With DFT (r2SCAN), we obtain for tetragonal La7MgNi2 (#127) a mean net atomic charge of La from Bader analysis of 0.59 e, a mean net atomic charge of Mg from Bader analysis of -0.87 e and a mean net atomic charge of Ni from Bader analysis of -1.62 e.

Calculations on tetragonal LaMg2AuSn (#107) with DFT (r2SCAN) yield a density of states at the Fermi level of 0.39 per eV per atom.